First-principles data

monoclinic La₂NiPtCu₄ [Pm], m/n superlattice, m = 1, n = 1 / r²SCAN / near-Fermi-level density of states (DOS, window half-width ≈ 0.4 eV): 0.487 states/eV per atom
hexagonal YPt₂Ge [P6₃/mmc] / SCAN+rVV10 / near-Fermi-level density of states (DOS, window half-width ≈ 0.4 eV): 0.388 states/eV per atom
U2BiSbTe2 [P21/m], 2 + 2 superlattice / r²SCAN / near-Fermi-level density of states (DOS, window half-width ≈ 0.4 eV): 0.928 states/eV per atom / spin polarization near E_F: 82.91 % / maximum site-projected spin moment: 2.702 μ_B
tetragonal Ba₂SnPbO₆ [P4/mmm], m/n superlattice, m = 2, n = 2 / LDA / near-Fermi-level density of states (DOS, window half-width ≈ 0.4 eV): 0.364 states/eV per atom
HfZrTeSe [Pm], 2 + 2 superlattice / MS-PBEl / near-Fermi-level density of states (DOS, window half-width ≈ 0.4 eV): 0.386 states/eV per atom
tetragonal CoAlGe [P4/nmm] / r²SCAN / near-Fermi-level density of states (DOS, window half-width ≈ 0.4 eV): 0.363 states/eV per atom / spin polarization near E_F: 23.96 % / maximum site-projected spin moment: 0.623 μ_B
Sc2Rh4Ni2BC [P4/mmm], 2 + 2 superlattice / OFR2 / near-Fermi-level density of states (DOS, window half-width ≈ 0.4 eV): 0.445 states/eV per atom
rhombohedral Ga₂GeTe [R3̄m] / SCAN / near-Fermi-level density of states (DOS, window half-width ≈ 0.4 eV): 0.450 states/eV per atom
ZrCrV4C2 [Amm2], 1 + 1 superlattice / optB88-vdW / near-Fermi-level density of states (DOS, window half-width ≈ 0.4 eV): 0.768 states/eV per atom
orthorhombic MgLa₂CN [Cmmm], m/n superlattice, m = 1, n = 1 / HSE06 / near-Fermi-level density of states (DOS, window half-width ≈ 0.4 eV): 0.337 states/eV per atom
tetragonal CaMg₂InO [P4/mmm] / r²SCAN / near-Fermi-level density of states (DOS, window half-width ≈ 0.4 eV): 0.278 states/eV per atom
hexagonal ZrPdGa [P6₃/mmc] / HSE06 / near-Fermi-level density of states (DOS, window half-width ≈ 0.4 eV): 0.437 states/eV per atom
orthorhombic ordered NbSe₀.₅S₀.₅ [Pmm2], m/n superlattice, m = 4, n = 4 / SOGGA / near-Fermi-level density of states (DOS, window half-width ≈ 0.4 eV): 0.635 states/eV per atom
tetragonal Hf₂Zr₂C [P4/mmm], m/n superlattice, m = 1, n = 1 / HSE06 / near-Fermi-level density of states (DOS, window half-width ≈ 0.4 eV): 0.857 states/eV per atom
tetragonal Cr₂B [I4/mcm] / TM / near-Fermi-level density of states (DOS, window half-width ≈ 0.4 eV): 0.806 states/eV per atom
hexagonal Hf₄AgHgN₂ [P6̄m2], m/n superlattice, m = 1, n = 1 / OFR2 / near-Fermi-level density of states (DOS, window half-width ≈ 0.4 eV): 0.421 states/eV per atom
LiIrNiGa [F-43m] / LDA / near-Fermi-level density of states (DOS, window half-width ≈ 0.4 eV): 0.394 states/eV per atom
cubic perovskite SrNbO3 [Pm-3m] / HSE06 / near-Fermi-level density of states (DOS, window half-width ≈ 0.4 eV): 0.210 states/eV per atom
tetragonal HfRu₂Cu [P4/mmm] / LDA / near-Fermi-level density of states (DOS, window half-width ≈ 0.4 eV): 1.072 states/eV per atom
HfZrCu2Ga2 [P-6m2], 2 + 2 superlattice / HSE06 / near-Fermi-level density of states (DOS, window half-width ≈ 0.4 eV): 0.512 states/eV per atom
orthorhombic Zr₄RhCu [Cmmm] / LDA / near-Fermi-level density of states (DOS, window half-width ≈ 0.4 eV): 0.692 states/eV per atom
hexagonal Zr₂CuP₂ [P6₃/mmc] / optB88-vdW / near-Fermi-level density of states (DOS, window half-width ≈ 0.4 eV): 0.448 states/eV per atom
cubic Ti₃Zn [Pm3̄m] / LDA / near-Fermi-level density of states (DOS, window half-width ≈ 0.4 eV): 1.218 states/eV per atom
orthorhombic Ti₂FeCoNi₂GaAl [Pmm2], m/n superlattice, m = 1, n = 1 / r²SCAN / near-Fermi-level density of states (DOS, window half-width ≈ 0.4 eV): 0.384 states/eV per atom / spin polarization near E_F: 58.13 % / maximum site-projected spin moment: 1.263 μ_B